Simulation summary

TM predicts that NbMoSiC3 in P3m1 (P3m1 order with 21% unlike pairs) (remark: doubtful: a label or description may not fit the structure that was computed) has a D(E) averaged from about 0.4 eV below to about 0.4 eV above EF of 0.475 states/eV per atom.